First-principles data

Cu3Au-type PtCu$_3$, Li$_{Cu}$, substituted fraction x = 1/24; DFT (r2SCAN); substitution energy: -0.5 eV
Fe$_6$GaAl in P4/mmm, Pb$_{Al}$, substituted fraction x = 1/4; DFT (PBEsol); substitution energy: 2.5 eV
R-phase bismuth ferrite, Ga$_{Fe}$, substituted fraction x = 1/8; hybrid DFT (HSE06) (remark: doubtful: it includes the strain energy of another functional's geometry); substitution energy: -0.3 eV
TaTe2Br2 in C2/m, I substituting for Te (4-fold site), 1 in 16; SevenNet-0 (machine-learned potential) (remark: doubtful: it includes the strain energy of another functional's geometry); substitution energy: 0.2 eV
Mg$_3$SnSe$_4$ in I-42m, Pb$_{Sn}$, substituted fraction x = 1/5; hybrid DFT (HSE06) (remark: doubtful: it includes the strain energy of another functional's geometry); substitution energy: -0.6 eV
In$_2$AlBSb$_4$ in Pmm2, Be$_{B}$, substituted fraction x = 1/4; PET-OMat-S+D3(BJ) (machine-learned potential); substitution energy: -1.3 eV
Hf4C3O in Cmmm, Si substituting for C (site 1 of 2), 1 in 12; PET-OMat-S (machine-learned potential); substitution energy: 4.0 eV
La$_2$Cu$_3$MnGe$_4$ in C222, Si$_{Ge}$ (site 1 of 3), substituted fraction x = 1/12; DFT (r2SCAN); substitution energy: 0.0 eV
Au$_3$NbTe$_4$ in P-43m, Pb$_{Au}$, substituted fraction x = 1/12; DFT (r2SCAN); substitution energy: 1.5 eV
Y$_3$Sc$_2$In$_3$N$_8$ in Cm, Zr$_{Sc}$ (site 2 of 2), substituted fraction x = 1/4; hybrid DFT (HSE06) (remark: doubtful: it includes the strain energy of another functional's geometry); substitution energy: 0.5 eV
Fe3CoPtNi3 in P4mm, Pd substituting for Ni (next to 4 Fe, 4 Ni and 4 Pt), 1 in 12; DFT (r2SCAN); substitution energy: 0.3 eV
AuIr2Te4 in Fd-3m, Br atom occupying a Te lattice site, 1 out of 32; hybrid DFT (HSE06); substitution energy: 0.5 eV